Computed values

With r²SCAN+rVV10 with HSE06 band edges, we obtain for the BeSiN2(100)/LaGaO3(110) heterointerface a valence band offset (BeSiN2 relative to LaGaO3) of 1.52 eV and a conduction band offset (BeSiN2 relative to LaGaO3) of 2.52 eV.
With r²SCAN+rVV10 with HSE06 band edges, we obtain for the rhombohedral Al2O3(01-12)/TcP3(100) heterointerface a valence band offset (Al2O3 relative to TcP3) of -4.04 eV and a conduction band offset (Al2O3 relative to TcP3) of 3.20 eV.
With r²SCAN+rVV10 with HSE06 band edges, we obtain for Fd-3m Si(110) on P21/m In6S7(101) a valence band offset (Si relative to In6S7) of -0.0692 eV and a conduction band offset (Si relative to In6S7) of 0.341 eV.
With r²SCAN+rVV10 with HSE06 band edges, we obtain for Fd-3m ZnGa2O4(110) on Fd-3m CoCr2O4(110), fit 2 a valence band offset (ZnGa2O4 relative to CoCr2O4) of -1.55 eV and a conduction band offset (ZnGa2O4 relative to CoCr2O4) of -0.981 eV.
With r²SCAN+rVV10 with HSE06 band edges, we obtain for the cubic CdSe(110)/CuCrO2(1-102) heterointerface, fit 2 a valence band offset (CdSe relative to CuCrO2) of 0.0788 eV and a conduction band offset (CdSe relative to CuCrO2) of -1.79 eV.
Calculations on the TaON(100)/ferroelectric orthorhombic ZrO2(100) heterointerface, fit 2 with r²SCAN+rVV10 with HSE06 band edges yield a valence band offset (TaON relative to ZrO2) of 1.07 eV and a conduction band offset (TaON relative to ZrO2) of -1.35 eV.
Calculations on the BeO(10-10)/BaSiO3(001) heterointerface with r²SCAN+rVV10 with HSE06 band edges yield a valence band offset (BeO relative to BaSiO3) of -0.286 eV and a conduction band offset (BeO relative to BaSiO3) of 2.85 eV.
With r²SCAN+rVV10 with HSE06 band edges, we obtain for the AgBr(100)/BaZnOS(010) heterointerface a valence band offset (AgBr relative to BaZnOS) of -0.0187 eV and a conduction band offset (AgBr relative to BaZnOS) of -1.45 eV.
With r²SCAN+rVV10 with HSE06 band edges, we obtain for the KBr(100)/Ge(100) heterointerface a valence band offset (KBr relative to Ge) of -3.20 eV and a conduction band offset (KBr relative to Ge) of 1.65 eV.
With r²SCAN+rVV10 with HSE06 band edges, we obtain for the GaP(110)/ScAlN2(110) [wurtzite (10-10)] heterointerface a valence band offset (GaP relative to ScAlN2) of 1.45 eV and a conduction band offset (GaP relative to ScAlN2) of -0.551 eV.
With r²SCAN+rVV10 with HSE06 band edges, we obtain for the LaOF(001)/CuCrO2(1-102) heterointerface a valence band offset (LaOF relative to CuCrO2) of -2.31 eV and a conduction band offset (LaOF relative to CuCrO2) of 0.822 eV.
With r²SCAN+rVV10 with HSE06 band edges, we obtain for the NaF(100)/Ca4Al6O13(100) heterointerface a valence band offset (NaF relative to Ca4Al6O13) of -1.19 eV and a conduction band offset (NaF relative to Ca4Al6O13) of 2.05 eV.
With r²SCAN+rVV10 with HSE06 band edges, we obtain for the MoO3(100)/hexagonal MoTe2(0001) heterointerface a valence band offset (MoO3 relative to MoTe2) of -3.23 eV and a conduction band offset (MoO3 relative to MoTe2) of -1.23 eV.
With r²SCAN+rVV10 with HSE06 band edges, we obtain for P63mc MgTe(10-10) on P21/c Ba2TiO4(001) a valence band offset (MgTe relative to Ba2TiO4) of 2.34 eV and a conduction band offset (MgTe relative to Ba2TiO4) of -0.309 eV.
Calculations on the SrCl2(111)/WS2(0001) heterointerface with r²SCAN+rVV10 with HSE06 band edges yield a valence band offset (SrCl2 relative to WS2) of -2.72 eV and a conduction band offset (SrCl2 relative to WS2) of 2.43 eV.
Calculations on the KF(100)/MgSe(100) heterointerface with r²SCAN+rVV10 with HSE06 band edges yield a valence band offset (KF relative to MgSe) of -5.92 eV and a conduction band offset (KF relative to MgSe) of -0.0616 eV.